First-principles data

Q: What does GGA-PBEsol give for CsKBi2O5 (P1) (remark: doubtful)?
A: The V/N is 22.6 Å3/atom.

Q: What does BEEF-vdW give for Ag2SiS3 (Cc)?
A: The V/N is 22.3 Å3/atom.

Q: What does r²SCAN give for BaAu2HfSe3S (P1)?
A: The electron effective mass m* is 0.56 m_e.

Q: What does GGA-PBEsol give for MgZn3O4 (Amm2) (remark: without LO-TO splitting)?
A: The highest-frequency Γ mode without LO–TO splitting is 576 cm⁻¹.

Q: What does r2SCAN+rVV10 give for Sn4As7N (R3)?
A: The V/N is 22.2 Å3/atom.

Task: estimate the LDA result for RuRhGa2 (P4/mmm) (lattice parameters set to RuRhAl2 values).
Answer: N(E) within ~0.2 eV of E_F 0.352 states/eV per atom and avg. Fermi velocity v_F 6.095 10⁵ m/s

Q: What does r²SCAN give for ordered Sc0.5In0.5N (Pmmn) (remark: doubtful)?
A: The electron effective mass m* is 0.73 m_e.

Q: What does r²SCAN give for L12 TaCo3 (biaxial ε_∥ = +0.8%, (111) plane) (remark: without LO-TO splitting)?
A: The highest-frequency Γ mode without LO–TO splitting is 275 cm⁻¹.

Task: estimate the MACE-MPA-0 (machine-learned potential) result for BaAlAu2Zn (I-4m2).
Answer: wavenumber of the lowest-lying optical phonon at the Brillouin zone centre (negative if imaginary) 57.23 cm⁻¹

Task: estimate the GGA-PBEsol result for SrZrO3 (R-3c).
Answer: wavenumber of the lowest-lying optical phonon at the Brillouin zone centre (negative if imaginary) -47.45 cm⁻¹, mean clamped-ion dielectric constant 4.660, direction-averaged n(0) 2.159 and birefringence (n_e − n_o) -0.033

Task: estimate the HSE result for FrCsAg2Te2 (P-3m1) (remark: without LO-TO splitting).
Answer: highest-frequency Γ mode without LO–TO splitting 125 cm⁻¹

Q: What does SCAN+rVV10 give for TiTaZn2 (P4/mmm)?
A: The N(E) within ~0.2 eV of E_F is 0.423 states/eV per atom, the avg. Fermi velocity v_F is 5.887 10⁵ m/s, the spin polarization near the Fermi level is 8.73 % and the maximum local spin moment is 0.749 μB.

Q: What does LAK give for MgRh2NiC (P4/mmm) (remark: doubtful: it includes the strain energy of another functional's geometry)?
A: The heat of formation is -0.23 eV/atom.

Q: What does DD-PBE0 give for GaAl3BP5 (R3m) (biaxial ε_∥ = +1%, (0001) plane)?
A: The calculated band gap is 1.53 eV.

Task: estimate the GGA-PBEsol result for RbRhSe2 (R-3m) (remark: without LO-TO splitting).
Answer: highest-frequency Γ mode without LO–TO splitting 235 cm⁻¹

Q: What does optPBE-vdW give for SnAlSe (P4/nmm)?
A: The N(E) within ~0.2 eV of E_F is 0.384 states/eV per atom.